amorphous Ti22Te78 oxide / r2SCAN with HSE06's shift (remark: a learned potential made the glass) / computed Tauc band gap: 3.42 eV / refractive index at 633 nm: 2.253
amorphous Hf–Al–Si–O (19.9 at.% Hf, 13.1 at.% Al, 2.5 at.% Si and 64.5 at.% O) / r2SCAN+rVV10 (remark: a learned potential made the glass) / volumetric mass density: 7.157 g/cc / Young's modulus: 147 GPa / average cation coordination number: 5.64 / mean bond length: 1.995 Å / formation energy per atom (E_form): -3.49 eV/atom
amorphous GeSbTe (atomic ratio Ge:Sb:Te = 29:22:49) / r2SCAN (remark: a learned potential made the glass) / static dielectric constant: 35.6
amorphous Si74Ta26 oxynitride with 31% N / r2SCAN (remark: a learned potential made the glass) / computed bandgap energy with band tails included: 2.66 eV
amorphous GaGeSe (atomic ratio Ga:Ge:Se = 15:11:74) / r2SCAN+D3 (remark: a learned potential made the glass) / formation energy per atom (ΔEf): -0.241 eV/atom
amorphous La–Zr–O–N (29.9 at.% La, 8.9 at.% Zr, 58.1 at.% O and 3.1 at.% N) / r2SCAN with HSE06's shift (remark: a learned potential made the glass) / computed Tauc band gap: 4.11 eV / refractive index at 633 nm: 2.139
amorphous Al–Hf–Si–Y–O–N (16.9 at.% Al, 9.2 at.% Hf, 8.1 at.% Si, 4.2 at.% Y, 51.7 at.% O and 9.8 at.% N) / r2SCAN+rVV10 (remark: a learned potential made the glass) / volumetric mass density: 5.085 g/cc / Young's modulus: 144 GPa / average cation coordination number: 4.95 / mean bond length: 1.949 Å / formation energy per atom (E_form): -3.02 eV/atom
amorphous Si83B17 oxynitride with 83% N / r2SCAN with HSE06's shift (remark: a learned potential made the glass) / computed Tauc band gap: 4.65 eV / refractive index at 633 nm: 1.935
amorphous InGeSe (atomic ratio In:Ge:Se = 20:25:55) / r2SCAN (remark: a learned potential made the glass) / static dielectric constant: 18.6
amorphous As23Te41Se36 / r2SCAN with HSE06's shift (remark: a learned potential made the glass) / refractive index at 1550 nm: 3.857
amorphous GeAsSbSe (atomic ratio Ge:As:Sb:Se = 27:15:26:32) / r2SCAN with HSE06's shift (remark: a learned potential made the glass; this method failed a lab check: Tauc gap, between like materials) / computed Tauc band gap: 0.586 eV
amorphous GeSbTe (atomic ratio Ge:Sb:Te = 28:9:63) / r2SCAN with HSE06's shift (remark: a learned potential made the glass; this method failed a lab check: Tauc gap, between like materials) / computed Tauc band gap: 0.412 eV